Mo-doped Zn2SnO4 (P4122) with 3.12% of the Zn sites substituted (7.7×10²⁰ cm⁻³), neutral dopant in a periodic supercell, site coordinated by 6 O, undoped r2SCAN lattice parameters, without SOC by LAK on r2SCAN geometries (remark: not checked against measurements) -> molybdenum character of the conduction band edge 0.8 %, conduction band edge spin splitting (minority minus majority) 0.013 eV
outward diffusion of F at the Si/Ti-terminated Ti5Si3(0001) surface, 2.1 F atoms/nm², from its most stable site 2.15 to 4.3 Å deep to that up to 2.15 Å deep by BEEF-vdW on rescaled rev-vdW-DF2 geometries (remark: not checked against measurements) -> zero-point-exclusive overall barrier height 1.94 eV
gaseous In(OMe), name: methoxoindium by binary-encounter-Bethe (BEB) theory on G0W0 levels//ωB97X-D3(BJ) (remark: not checked against measurements) -> total electron-impact ionization cross section Q_ion(70 eV) 9.73 Å², total electron-impact ionization cross section Q_ion(100 eV) 9.63 Å², total electron-impact ionization cross section Q_ion(200 eV) 7.98 Å², total electron-impact ionization cross section Q_ion(500 eV) 4.91 Å², total electron-impact ionization cross section Q_ion(1000 eV) 3.05 Å²
amorphous In-Zn oxide (In:Zn = 1:5), Zn atom (bonded to 4 O; 3.19 Å from the defect) at two interstitial H from a split H2 (charge 0; as one H on metal and a hydroxyl; the metals nearest to either H are Zn at 1.6 Å, Zn at 2.4 Å, Zn at 2.5 Å, In at 2.6 Å and In at 2.7 Å) by r2SCAN (remark: not checked against measurements; a learned potential made the glass; includes a lasting rearrangement of the glass; with the core hole its sign may differ) -> initial-state Zn 1s core-level shift (CLS) from the mean Zn binding energy in the defect-free film -0.25 eV, initial-state contribution to the Zn 1s binding energy shift, referenced to the same atom with no defect present -0.12 eV